Calculations on monoclinic TlCaB5O10 (No. 14) with r²SCAN yield a shear modulus of elasticity of 66 GPa and a Young modulus of 169 GPa.